Benchmark for Li2B4O7 (I41cd)

C33: calculated: BLYP 42.8 GPa; rev-vdW-DF2 43.4 GPa; HSEsol 40.5 GPa; B3LYP 44.2 GPa; optB88-vdW 46.6 GPa; DFT-r2SCAN 44.3 GPa; DFT-PBEsol 37.9 GPa; DFT-HSE06 42.2 GPa; rVV10 44.9 GPa; revPBE+D3 46.5 GPa; PBE0 41.8 GPa; DFT-PBE 39.7 GPa; DFT (LDA) 46.1 GPa; HSE06+D3 47.5 GPa | lab: 55.4 GPa (tetragonal); 53.9 GPa (single crystal)
C13: calculated: DFT (LDA) 24.2 GPa; optB86b-vdW 24.9 GPa; r²SCANh 25 GPa; PBE0 25.5 GPa; rVV10 25 GPa; r²SCAN+D4 26.4 GPa; B3LYP 28.4 GPa; vdW-DF-cx 23.1 GPa; DFT-HSE06 26.1 GPa; optB88-vdW 25.6 GPa; DFT-PBE 24.7 GPa; rev-vdW-DF2 23.3 GPa; DFT-PBEsol 21.2 GPa; DFT-r2SCAN 24.8 GPa | lab: 29.7 GPa (single crystal, 298 K); 30 GPa (single crystal)
Density: calculated: DFT-r2SCAN 2.41 g/cm³; DFT-HSE06 2.33 g/cm³; DFT-PBEsol 2.37 g/cm³; r²SCAN+rVV10 2.48 g/cm³ | lab: 2.45 g/cm³ (single crystal); 2.44 g/cm³ (single crystal); 2.439 g/cm³ (tetragonal (4mm), single crystal)